Simulation summary

amorphous InGaZnO4, Zn atom (bonded to 4 O; 2.47 Å from the defect) at interstitial H (charge -1; as H on metal; nearest metals Zn at 1.6 Å, In at 2.0 Å, Zn at 2.5 Å, Zn at 2.5 Å and Ga at 3.0 Å) / r²SCAN (remark: not checked against measurements; a learned potential made the glass; usually not the lowest form at this charge; without the cell's charged background, about 0.2 eV higher per unit of positive charge; with the core hole its sign may differ) / Zn 1s XPS binding energy shift (initial-state approximation) referenced to the mean of all Zn sites in the defect-free film: -0.39 eV / defect-induced initial-state shift in the Zn 1s binding energy of the same atom: -0.19 eV
acetylacetone (enol) adsorbed on Si0.5Ge0.5(100), with OH on each dimer's Si and H on its Ge, on alternate sides of the row, adsorbed as the whole molecule, 0.82 per square nanometre / HSE06-D3//r²SCAN+rVV10 (remark: not checked against measurements; one random arrangement of the alloy; at best metastable, as a reacted form is lower in r2SCAN+rVV10) / adsorption energy, negative when adsorption is favourable: -0.92 eV
reaction H2* → 2 H* on Al-terminated RuAl(100) precovered with 7.4 Al per nm², in-plane cell area 1.07 nm² / optB88-vdW//rev-vdW-DF2 (remark: not checked against measurements; a stray imaginary mode, so a lower structure may lie near) / ΔEr (each adsorbed species calculated separately): 0.08 eV
Cu atom occupying an Ta site in amorphous Ta2N, average over sites / RPBE on r²SCAN geometries (remark: not checked against measurements; a learned potential made the glass; some hops differ from the host atom's; only 1 site gave a value; sites were chosen for an easy hop of the host's atom) / Eb(solute–V_Ta), neighbouring pair, positive for attraction: -0.02 eV / vacancy-hop activation energy relative to Ta self-diffusion (migration barrier difference minus binding energy): -0.46 eV